* copper chromium rhodium selenide CuCrRhSe₄ in Imma, No. 74: r2SCAN ω_p 1.81 eV, root mean square (RMS) electron velocity on the Fermi surface 2.44 ×10⁵ m/s, resistivity–mean free path product (ρλ) 39.4 ×10⁻¹⁶ Ω m², ω_p,min 1.71 eV, Drude plasma energy (maximum over directions) 1.98 eV, ρλ product along the best axis 33.0 ×10⁻¹⁶ Ω m²